First-principles data

At the HISS level, Al$_2$TaC$_2$ (space group Immm) shows a lowest optical phonon at the zone centre (negative if imaginary) of 151.2 cm⁻¹.
According to MACE-MPA-0 (machine-learned potential), RbZn4As3 (space group P4/mmm) (+1% biaxial strain in the (001) plane) has a lowest optical phonon at the zone centre (negative if imaginary) of 39.64 cm⁻¹.